Computed values

Within DFT-r2SCAN, orthorhombic TlDy<sub>6</sub>S<sub>4</sub> (Cmcm) is found to have a shear modulus μ of 44 GPa and a Young modulus of 112 GPa.
L12 ScPt<sub>3</sub> was studied in DFT-r2SCAN, where its shear modulus μ equals 98 GPa and its Young modulus equals 255 GPa.
Within r²SCAN+rVV10, tetragonal Sr<sub>2</sub>OTe (P4/nmm) is found to have a shear modulus μ of 21 GPa and a Young modulus of 56 GPa.
Within DFT-r2SCAN, orthorhombic Ti<sub>63</sub>Fe (Fmm2) is found to have a shear modulus μ of 51 GPa and a Young modulus of 133 GPa.
Within r²SCAN+rVV10, monoclinic ordered AgGaSe<sub>0.5</sub>S<sub>1.5</sub> (C2) is found to have a shear modulus μ of 15 GPa and a Young modulus of 43 GPa.
Within r²SCAN+U, tetragonal Sr<sub>5</sub>Mn<sub>5</sub>O<sub>13</sub> (P4/m) is found to have a shear modulus μ of 86 GPa and a Young modulus of 213 GPa.
Hf2TaB6 (P6/mmm) was studied in DFT-r2SCAN, where its shear modulus μ equals 236 GPa and its Young modulus equals 550 GPa.
monoclinic Zr<sub>2</sub>TiN<sub>2</sub> (C2/m) was studied in DFT-r2SCAN, where its shear modulus μ equals 123 GPa and its Young modulus equals 307 GPa.